Mg2CdZnS4 in P-4m2
functional: r2SCAN
lowest zone-center optical phonon frequency (negative if imaginary): 55.49 cm-1
mean high-frequency relative permittivity: 4.532
long-wavelength refractive index n∞ averaged over polarisation directions: 2.129
birefringence (ne − no): -0.015

RuWCN in Pmn21
functional: PBEsol
lowest zone-center optical phonon frequency (negative if imaginary): 111.2 cm-1

AuZn₅ in P-62m
functional: r2SCAN
lowest zone-center optical phonon frequency (negative if imaginary): 86.07 cm-1

Sc₄Co in I4/m
functional: r2SCAN
lowest zone-center optical phonon frequency (negative if imaginary): 93.39 cm-1